DFT results

LiOH·2H2O (P1) by r²SCAN+rVV10 => formation energy -1.3 eV per atom
MnI2Cl4 (I-4) by r²SCAN+U => formation energy -0.7 eV per atom
Fe2Cr3O8 (P63mc) by r²SCAN+U => formation energy -2.0 eV per atom
TaAgRb2S4 (Fddd) by HSEsol => formation energy -1.2 eV per atom